Calculated properties

With r²SCAN molecular dynamics, we obtain for the recoil ejection of Cl from the surface of initially clean Mo(100) surface with Cl at a coverage of 7.6 × 10¹⁴ cm⁻² (outermost Cl atom with 2 Cl-Mo bonds to the surface, 4.761 eV recoil along the outward surface normal, 0.79 nm² cell, 0 K, single trajectory) a greatest force pulling the Cl back of 2.36 eV/Å, a rise of the Cl at the greatest force of 0.60 Å, an angle of its flight from the normal (as the Cl comes clear) of 0 degrees, a kinetic energy of its lateral motion (as the Cl comes clear) of 0.00 eV, a kinetic energy of the slab (as the Cl comes clear) of 0.12 eV and a largest displacement in the slab (as the Cl comes clear) of 0.12 Å.